DFT results

ωB97M-V/SMD//B3LYP-D4 run on OH⁻-mediated Ge–O cleavage of Ge(OH)2F-OSiH3, a cluster model of oxidized SiGe, in aqueous solution, extra explicit waters: 3, etchant: 1 M, mechanism: associative (remark: this method missed its lab check; no saddle was found, so a constrained structure stands in for it) finished: Eel(TS1, Ge-O formation) − Eel(separated reactants) = -89.4 kJ/mol